First-principles data

film of GaSb(110) [F4̄3m] on Sr₃SiO(100) [Pnma]
functional: r2SCAN+rVV10 with HSE06 band edges
barrier height for holes going from GaSb to Sr₃SiO: -0.147 eV
barrier height for electrons going from Sr₃SiO to GaSb: -0.216 eV

film of HfO₂(210) [Pca2₁] on GdTaO₄(001) [P2/c]
functional: r2SCAN+rVV10 with HSE06 band edges
remark: 4f levels left out
barrier height for holes going from HfO₂ to GdTaO₄: 1.04 eV
barrier height for electrons going from GdTaO₄ to HfO₂: 1.48 eV

P-4m2 AlInAs2(100) [zincblende (110)] on F-43m AlSb(100)
functional: r2SCAN+rVV10 with HSE06 band edges
barrier height for holes going from AlInAs₂ to AlSb: -0.597 eV
barrier height for electrons going from AlSb to AlInAs₂: -0.753 eV

film of NaH(100) [Fm3̄m] on CuInS₂(101) [I4̄2d]
functional: r2SCAN+rVV10 with HSE06 band edges
barrier height for holes going from NaH to CuInS₂: -0.651 eV
barrier height for electrons going from CuInS₂ to NaH: 3.06 eV

film of LiC(011) [Immm] on Sb₂Se₃(101) [Pnma], lattice match 2
functional: r2SCAN+rVV10 with HSE06 band edges
barrier height for holes going from LiC to Sb₂Se₃: -0.945 eV
barrier height for electrons going from Sb₂Se₃ to LiC: 2.36 eV

film of AlF₃(011̄2) [R3̄c] on FeAs₂(010) [Pnnm]
functional: r2SCAN+rVV10 with HSE06 band edges
barrier height for holes going from AlF₃ to FeAs₂: -5.92 eV
barrier height for electrons going from FeAs₂ to AlF₃: 3.50 eV

film of ZnO(112̄0) [P6₃mc] on BaI₂(100) [Pnma]
functional: r2SCAN+rVV10 with HSE06 band edges
barrier height for holes going from ZnO to BaI₂: -0.635 eV
barrier height for electrons going from BaI₂ to ZnO: -2.01 eV

Fm-3m LiI(100) on C2/m Ga2O3(100)
functional: r2SCAN+rVV10 with HSE06 band edges
barrier height for holes going from LiI to Ga₂O₃: 2.73 eV
barrier height for electrons going from Ga₂O₃ to LiI: 3.52 eV

film of Na₂PtO₂(011) [Immm] on Cs₂Se₃(110) [Cmc2₁]
functional: r2SCAN+rVV10 with HSE06 band edges
barrier height for holes going from Na₂PtO₂ to Cs₂Se₃: 0.457 eV
barrier height for electrons going from Cs₂Se₃ to Na₂PtO₂: 2.01 eV

film of La₃TaO₇(100) [Cmcm] on SrTiO₃(100) [Pm3̄m], lattice match 2
functional: r2SCAN+rVV10 with HSE06 band edges
barrier height for holes going from La₃TaO₇ to SrTiO₃: -0.0156 eV
barrier height for electrons going from SrTiO₃ to La₃TaO₇: 1.58 eV

film of Cu₂HgSiS₄(010) [Pmn2₁] on Zr₂N₂S(0001) [P6₃/mmc]
functional: r2SCAN+rVV10 with HSE06 band edges
barrier height for holes going from Cu₂HgSiS₄ to Zr₂N₂S: 0.0331 eV
barrier height for electrons going from Zr₂N₂S to Cu₂HgSiS₄: 0.243 eV

R-3m Bi2Te3(0001) on P63/mmc K3As(0001), fit 2
functional: r2SCAN+rVV10 with HSE06 band edges
barrier height for holes going from Bi₂Te₃ to K₃As: -0.837 eV
barrier height for electrons going from K₃As to Bi₂Te₃: -1.30 eV